{"formula": "a free-standing (001) film of 6 cation layers cut from polar orthorhombic (Pca21) ZrO2", "case": "polar axis c, with 1 H2O taken up on each face and 1 × (H⁺ taken off on the positive face and H⁺ added on the negative face) per 27 Å² cell", "xc": "r2SCAN+rVV10", "remark": "not checked against measurements", "surface stress along the cell's 5.06 Å edge (positive if tensile) [N/m]": 0.91, "surface stress perpendicular to the cell's 5.06 Å edge (positive if tensile) [N/m]": -0.20, "magnitude of the shear surface stress along the cell's 5.06 Å edge [N/m]": 2.09}
{"formula": "gas-phase reaction LuEt3 → LuHEt2 + C2H4", "xc": "ωB97M-V//PBE0-D3(BJ)", "remark": "not checked against measurements; the saddle lies below the separated products", "activation enthalpy at 298 K (one step) [kJ/mol]": 74.2, "Gibbs energy of activation at 298 K and 1 bar (one step) [kJ/mol]": 79, "Gibbs energy of activation at 500 K and 1 bar (one step) [kJ/mol]": 81, "Gibbs energy of activation at 700 K and 1 bar (one step) [kJ/mol]": 83}
{"formula": "wurtzite AlN co-doped with Mg (8.33% of cation sites) and V (4.17% of cation sites)", "case": "zero external stress, random alloy modelled by one Al42Mg4V2N48 SQS, no domain walls", "xc": "DFT (r2SCAN)", "remark": "the same calculation in r2SCAN+rVV10 missed its lab check", "piezoelectric constant d33 [pm/V]": 6.0, "piezoelectric constant d31 [pm/V]": -2.4, "piezoelectric constant d15 [pm/V]": -2.3, "piezoelectric constant d33,f of a clamped film (along c) [pm/V]": 4.46}
{"formula": "adsorbed MoOI3 on Mo(110) with preadsorbed Si at 14.3 atoms/nm²", "case": "A = 1.12 nm²", "xc": "rev-vdW-DF2", "net Bader charge on the adsorbate [e]": -1.91, "work function change on adsorption [eV]": 0.65, "highest harmonic wavenumber of the adsorbate [cm-1]": 592}
{"formula": "HCO* → CH* + O* on Si-precovered Co/Si-terminated CoSi(100) (13.7 Si/nm²)", "case": "A = 1.17 nm²", "xc": "rev-vdW-DF2", "remark": "this method missed its lab check on clean surfaces' barriers; the barrier may be far too high, as the path may not begin at the reactant's lowest pose", "reverse activation barrier from the separately adsorbed products [eV]": 2.52}
{"formula": "the gas-phase dissociation Ru(C2H4)(CO)3⁻ → Ru(CO)3⁻ + C2H4", "xc": "ωB97M-V//ωB97X-D3(BJ)", "remark": "not checked against measurements", "dissociation energy at 0 K [eV]": 1.40}
{"formula": "tetragonal Al3 V1 (101) surface", "sg": "I4/mmm, #139", "case": "outer planes as cut: Al/Al/V/Al at depths of 0.0/0.9/1.7/2.6 Å, axes: 3.8 × 3.8 × 8.3 Å", "xc": "rev-vdW-DF2", "remark": "not checked against measurements", "work function [eV]": 4.0}
{"formula": "reaction BClI(g) + e⁻ → BCl⁺(g) + I(g) + 2e⁻", "xc": "B2GP-PLYP-D3(BJ)//ωB97X-D3(BJ)", "remark": "not checked against measurements", "thermochemical threshold energy at 0 K [eV]": 11.70}